DFT results

Task: estimate the HSE06 hybrid DFT result for B4 Hf1 Y1 [P6/mmm].
Answer: incompressibility 212 GPa

Q: What does Stillinger-Weber (force field) give for Cd5 Se2 Te4 Zn1 [P3m1]?
A: The incompressibility is 48 GPa.